DFT results

At the PBEsol ΔSCF on r2SCAN+rVV10 geometries level, a surface Ge atom (bonded to 3 Ge, and to S of the adsorbate; 0.7 Å below the adsorbate-free surface's top heavy atom) beside intact adsorbed MeSH on bare Ge(100), with buckled dimers (p(2×2)) (coverage 0.78 per nm²) (remark: its lab check passed, but had no case like this; a 3p hole stands in for the 3d one) shows a Ge 3d5/2 core ionization energy (relative to the vacuum level of the surface with no adsorbate, calibrated using one experimental peak) of 34.10 eV and a Ge 3d5/2 core-level shift with respect to the substrate line of 0.28 eV.